Simulation summary

HISS run on RbSnCl3 (Amm2), (010) surface, 7.6 Å film (remark: doubtful: the cells may differ in a second way, such as a distortion that only some of them made, so their differences needn't come from the stated change) finished: theoretical bandgap energy = 3.96 eV